Computed values

With rev-vdW-DF2//r2SCAN+rVV10, we obtain for the reaction O-H* + PH3 → O-PH2* + H2 on amorphous SiO2 with 4.1 OH per nm² (1.45 nm² cell) (remark: not checked against measurements; one patch of a glass that a learned potential made; the slab has a lower form) a ΔE$_{rxn}$ (separated reactants → adsorbed products) of 0.00 eV, a ΔE, separated reactants → separated products of 0.05 eV and an energy cost of desorbing the volatile by-product of 0.06 eV.

With RPBE//rev-vdW-DF2, we obtain for the elementary step CH$_{3}$CH* + * → CH$_{3}$* + CH* on Ru(10$\bar{1}$5) (remark: not checked against measurements) a reaction energy E$_{rxn}$, non-interacting separate adsorbates of -0.45 eV.

Calculations on dissociation of adsorbed N$_{2}$H$_{4}$ into 2 adsorbed NH$_{2}$ on Mo(110) at a Cl precoverage of 8.9 nm⁻² (1.12 nm² cell) with rev-vdW-DF2 (remark: not checked against measurements; the layer rearranges into a higher form than its reference, and a lower one may exist) yield a reaction energy E$_{rxn}$, non-interacting separate adsorbates of -1.73 eV.

Calculations on the etch step HBr(g) → Br (on 1 Ga) + H (on 1 O) (HBr splitting its H-Br bond, starting over Zn and O) on amorphous InGaZnO4 with 6.9 OH per nm² (1.16 nm² cell) with HSE06-D3(BJ)//r2SCAN+rVV10 (remark: not checked against measurements; one patch of a glass that a learned potential made; the surface is metastable, as it has a lower form) yield an E(product) − E(separated reactants) of -1.26 eV.

Calculations on the reaction [C4H9S]* + Ru(EtCp)2 → EtCp* + [C4H9S]Ru(EtCp) (Ru(EtCp)2 = bis(ethylcyclopentadienyl)ruthenium) at a full inhibitor layer of butanethiol (bound by BuSH + OH* → C4H9S* + H2O; 2.7 per nm²), less one molecule per cell, on a-TiO$_{2}$ with an OH site density of 4.1 sites/nm² (1.46 nm² cell) with rev-vdW-DF2//r2SCAN+rVV10 (remark: not checked against measurements; one patch of a glass that a learned potential made) yield a ΔE, separated reactants → separated products of 1.45 eV.

Calculations on the reaction [C4H9S]* + HfCp2Cl2 → Cl* + [C4H9S]Hf(C5H5)2Cl (HfCp2Cl2 = dichlorobis(cyclopentadienyl)hafnium) at a full inhibitor layer of butanethiol (bound by BuSH + OH* → C4H9S* + H2O; 3.3 per nm²), less one molecule per cell, on a-HfO$_{2}$ with an OH site density of 6.7 sites/nm² (1.19 nm² cell) with optB88-vdW//r2SCAN+rVV10 (remark: not checked against measurements; in the adsorbed product the ligand only bridges to the surface; one patch of a glass that a learned potential made) yield a ΔE$_{rxn}$ (separated reactants → adsorbed products) of -0.48 eV.

With rev-vdW-DF2, we obtain for CH$_{3}$O* → HCHO* + H* on the Si-terminated C54-TiSi$_{2}$(111) surface (remark: not checked against measurements) a reaction energy E$_{rxn}$, non-interacting separate adsorbates of 0.41 eV.

With rev-vdW-DF2//r2SCAN+rVV10, we obtain for the reaction [C5H7O2]* + Ru(tmm)(CO)3 → [C5H7O2]Ru(tmm)(CO)2* + CO (Ru(tmm)(CO)3 = tricarbonyl(trimethylenemethane)ruthenium) at a full inhibitor layer of acetylacetone (enol) (bound by Hacac + OH* → C5H7O2* + H2O; 2.8 per nm²) on Cu$_{2}$O(100) with 5.6 bridging OH per 100 Å² (model for the native oxide on copper) (1.43 nm² cell) (remark: not checked against measurements; the separated products may be too high) a ΔE, separated reactants → separated products of 1.26 eV.

Calculations on the reaction CH3C(O)CHCHCHCH* → CH3C(O)CHCHCHC* + H* on Rh(211) with r2SCAN+rVV10//rev-vdW-DF2 (remark: not checked against measurements; the slab's lower magnetic state isn't used) yield a reaction energy E$_{rxn}$, non-interacting separate adsorbates of -0.66 eV.

Calculations on CHCHCHCHCHCH_ad → 2 CHCHCH_ad on Cu(111) with RPBE//rev-vdW-DF2 (remark: not checked against measurements) yield a reaction energy E$_{rxn}$, non-interacting separate adsorbates of 1.20 eV.

With rev-vdW-DF2//r2SCAN+rVV10, we obtain for the reaction Ru(PhEt)(Et-chd) → Ru(PhEt)* + Et-chd (Ru(PhEt)(Et-chd) = (1-ethyl-1,4-cyclohexadiene)(ethylbenzene)ruthenium) on Si(100)-(2×1), with one H on each dimer atom (1.18 nm² cell) (remark: not checked against measurements; other bonds change too) a ΔE, separated reactants → separated products of -0.58 eV.

With RPBE//rev-vdW-DF2, we obtain for the reaction HfHNCl* → HfNCl* + H* on Hf/N-terminated HfN(100) (remark: this method puts whole depositions too far uphill; the program warned about an electronic state) a reaction energy E$_{rxn}$, non-interacting separate adsorbates of 0.58 eV.

With optB88-vdW//rev-vdW-DF2, we obtain for Al(N(CH$_{3}$)$_{2}$)2(Me-amd)* → Al(N(CH$_{3}$)$_{2}$)(Me-amd)* + N(CH$_{3}$)$_{2}$* on the Al/Sc-terminated Al$_{3}$Sc(111) surface (Me-amd: N,N'-dimethylacetamidinate) (remark: this method puts whole depositions too far uphill) a reaction energy E$_{rxn}$, non-interacting separate adsorbates of -0.36 eV.

Calculations on the reaction O-H* + APTES → O-Si(OEt)2(C3H8N)* + EtOH (APTES = (3-aminopropyl)triethoxysilane) on a-Al$_{2}$O$_{3}$ with an OH site density of 7.2 sites/nm² (1.11 nm² cell) with rev-vdW-DF2//r2SCAN+rVV10 (remark: not checked against measurements; one patch of a glass that a learned potential made; the slab has a lower form) yield a ΔE$_{rxn}$ (separated reactants → adsorbed products) of -2.57 eV, a ΔE, separated reactants → separated products of -1.60 eV, a ΔE$_{rxn}$ (separated reactants → separated products, surface annealed) of -1.84 eV and an energy cost of desorbing the volatile by-product of 0.97 eV.

With r2SCAN+rVV10//rev-vdW-DF2, we obtain for the reaction SiCl2OC(CH3)(CHC(CH3)(O))* → acac* + SiCl2* on Si-terminated NiSi2(111) (acac: acetylacetonate) (remark: not checked against measurements) a reaction energy E$_{rxn}$, non-interacting separate adsorbates of 1.11 eV.

With r2SCAN+rVV10//rev-vdW-DF2, we obtain for SiIN(CH$_{3}$)$_{2}$(ads) → N(CH$_{3}$)$_{2}$(ads) + SiI(ads) on NbSi$_{2}$(10$\bar{1}$2) with Si termination (remark: not checked against measurements; a pose with a barely broken bond is lower) a reaction energy E$_{rxn}$, non-interacting separate adsorbates of -0.43 eV.

With r2SCAN+rVV10//rev-vdW-DF2, we obtain for the O-transfer step from adsorbed POF$_{3}$ to the Ir(111) surface, POF$_{3}$* → PF$_{3}$* + O* (remark: not checked against measurements) a reaction energy E$_{rxn}$, non-interacting separate adsorbates of -0.79 eV.

With RPBE//rev-vdW-DF2, we obtain for the elementary step RuH$_{2}$(PF$_{3}$)$_{3}$* → RuH(PF$_{3}$)$_{3}$* + H* on the Ru/Si-terminated (110) surface of RuSi in the CsCl structure type (remark: this method puts whole depositions too far uphill) a reaction energy E$_{rxn}$, non-interacting separate adsorbates of -0.09 eV.

With optB88-vdW//rev-vdW-DF2, we obtain for AlI$_{3}$(a) → AlI$_{2}$(a) + I(a) on CoAl(110)-Al/Co (remark: this method puts whole depositions too far uphill; an adsorbate has partly split; a bond is so stretched that an adsorbate may be little more than its pieces) a reaction energy E$_{rxn}$, non-interacting separate adsorbates of -0.50 eV.

With r2SCAN+rVV10, we obtain for the reaction Br* + H* → HBr(g) (recombinative desorption) at the two atoms of one dimer (Ge-Br and Ge-H) on otherwise H-saturated Ge(001)(2×1) (2.56 nm² cell) (remark: not checked against measurements) an overall reaction energy, products separated of 2.30 eV, a ΔE$_{r}$ to the adsorbed product state, prior to desorption of 1.95 eV and an energy needed to release the adsorbed product into the gas phase of 0.35 eV.

Calculations on the reaction P2* → 2 P* on Al/Rh-terminated RhAl(110) with RPBE//rev-vdW-DF2 (remark: not checked against measurements; an adsorbate's atoms are at most weakly bonded to each other) yield a reaction energy E$_{rxn}$, non-interacting separate adsorbates of 0.33 eV.

With rev-vdW-DF2, we obtain for Ti(NH)I$_{3}$(a) → TiNI$_{3}$(a) + H(a) on TiN(100)-N/Ti (remark: this method puts whole depositions too far uphill) a reaction energy E$_{rxn}$, non-interacting separate adsorbates of 1.00 eV.

Calculations on the reaction Si-C + H2 → Si-H + H-C of one molecule with one Si-C bond in amorphous organosilicate dielectric (SiCOH) with a CH$_{2}$ bridge fraction of 0.25 (model composition Si$_{32}$C$_{16}$O$_{48}$H$_{32}$) (at one 1.86 Å bond picked as typical, with the attacked Si bonded to 2 O and 2 C, and the leaving C to 2 H and 2 Si at angles of 107°, 110° and 115° to the bond) with r2SCAN+rVV10 (remark: this method missed its lab check on reaction energies; the glass is a bond-switching model) yield a product-state energy with the free molecule plus empty glass as the zero of energy (negative = more stable) of 0.87 eV.

With PBE0-D3(BJ) on r2SCAN+rVV10 geometries, we obtain for the reaction Si-H + HF → Si-F + H2 of one molecule with one Si-H bond in a-SiN:H with 20 at.% H (Si$_{44}$N$_{62}$H$_{26}$ model) (mean over 3 typical bonds) (remark: the same calculation in r2SCAN+rVV10 missed its lab check on reaction energies; the glass is a bond-switching model) an energy change on reaction (starting from the free gas and the empty glass, by-product lost to the gas phase, negative if energetically favoured) of -1.27 eV.

Calculations on the reaction HfCp2Cl2 → HfC10H8Cl* + H* + H* + Cl* (in which further bonds part too; HfCp2Cl2 = dichlorobis(cyclopentadienyl)hafnium) on bare tungsten(110) (1.13 nm² cell) with optB88-vdW//r2SCAN+rVV10 (remark: not checked against measurements; other bonds change too) yield an annealed-surface reaction energy, separated reactants to adsorbed products of -4.96 eV.

With HSE06-D3(BJ)//r2SCAN+rVV10 with a CCSD(T) cluster correction, we obtain for the etch step (*Ge)2GeF2 + H(g) → (*Ge)GeHF2 + *Ge• (H• breaking the Ge-Ge back bond; once the site has reacted with 1 F2) on F-terminated Si$_{0.5}$Ge$_{0.5}$(100)-(2×1) surface with one F per dimer atom (1.22 nm² cell) (remark: not checked against measurements; its electronic state is in doubt; one random arrangement of the alloy) an E(product) − E(separated reactants) of -1.30 eV.

With HSE06-D3(BJ)//r2SCAN+rVV10, we obtain for the reaction N-H* + Hf(NEtMe)4 → N-Hf(NEtMe)3* + HNEtMe (Hf(NEtMe)4 = tetrakis(ethylmethylamido)hafnium) on a-Si$_{3}$N$_{4}$ surface bearing 4.3 NH$_{2}$ groups and 4.3 NH groups per nm² (2.33 nm² cell) (remark: not checked against measurements; its edge-sharing tetrahedra may be unusually reactive; one patch of a glass that a learned potential made; the slab has a lower form) a ΔE$_{rxn}$ (separated reactants → adsorbed products) of -1.42 eV, a ΔE, separated reactants → separated products of -0.92 eV, a ΔE$_{rxn}$ (separated reactants → separated products, surface annealed) of -1.21 eV and an energy cost of desorbing the volatile by-product of 0.50 eV.

Calculations on the H-transfer step from adsorbed BH$_{3}$ to the Ni(111) surface, BH$_{3}$* → BH$_{2}$* + H* with optB88-vdW//rev-vdW-DF2 (remark: not checked against measurements) yield a reaction energy E$_{rxn}$, non-interacting separate adsorbates of -0.06 eV.

With optB88-vdW//r2SCAN+rVV10, we obtain for the reaction [C4H9O3P]H* + HfCl4 → [C4H9O3P]HfCl3* + HCl at a full inhibitor layer of butylphosphonic acid (bound by BuPO3H2 + OH* → PC4H10O3* + H2O; 4.7 per nm²), less one molecule per cell, on a-Ta$_{2}$O$_{5}$ with an OH site density of 4.7 sites/nm² (1.27 nm² cell) (remark: not checked against measurements; a chelated product may be lower; one patch of a glass that a learned potential made; the reference layer relaxed to a lower form; the slab has a lower form) a ΔE, separated reactants → separated products of -0.47 eV.

With r2SCAN+rVV10, we obtain for the etch step *Pt + *F → PtF(g) (the Pt is an adatom, and takes F from the terrace) on Pt(111) bearing 0.9 terrace F per nm² (1.07 nm² cell) (remark: not checked against measurements; another form of the site takes a further ligand with no barrier; its electronic state is in doubt; the open-shell product is less sure) an energy of reaction with the products at infinite separation of 4.05 eV.